Calculated properties

Calculations on InAlBP₃ (space group Cm) with DFT (r2SCAN) yield a Hill shear modulus of 59.63 GPa, a VRH-averaged elastic modulus E of 148.3 GPa, a Hill-averaged Poisson ratio of 0.243, an aggregate compressional wave velocity VP of 6.941 km s⁻¹, a transverse sound velocity vt of the polycrystalline aggregate of 4.042 km s⁻¹ and a ΘD (elastic) of 503.7 K.